Crystal  Symmetry  Theory  Formation enthalpy [eV per atom]
cesium rubidium scandium fluoride (Cs2RbScF6)  #225  SOGGA  -3.3